Crystal, Symmetry, System, Method, Remark, Relative energy vs. the run started from ferromagnetic order [meV per Fe atom]
ScFeGe, P-62m, nonmagnetic calculation, GGA-PBE, doubtful, 82.92
Fe4AsPCl2, P4mm, nonmagnetic calculation, PBE+D3(BJ), doubtful, 141.6
Fe2As, P4/nmm, nonmagnetic calculation, SCAN, doubtful: it includes the strain energy of another functional's geometry, 486.4
Pb2FeNbO6, Pmm2, spins alternating (100) planes, GGA-PBEsol, doubtful, -62.06